Computed values

* Cu7Ag in Cmmm: DFT-r2SCAN shear modulus 46.0 GPa, Young's modulus 125 GPa, Poisson ratio 0.36, density 9.40 g/cm³, hydrostatic bulk modulus 152 GPa, universal anisotropy index 2.8
* monoclinic Zr₄Co₃Si in Pm: DFT-r2SCAN field gradient Vzz (Si) 2.59 ×10²¹ V/m², field gradient's asymmetry (Si) 0.35
* tetragonal ZrNi₂Rh in P4/mmm: DFT-r2SCAN elastic constant (C11) 304 GPa, elastic constant (C12) 162 GPa, elastic constant (C13) 144 GPa, elastic constant (C33) 268 GPa, elastic constant (C44) 121 GPa, elastic constant (C66) 109 GPa
* rhombohedral Rb₂AgInCl₆ in R3̄: r2SCAN+rVV10 nearest neighbours (In–Cl) 2.52 Å, nearest neighbours (Ag–Cl) 2.68 Å, nearest neighbours (Rb–Cl) 3.33 Å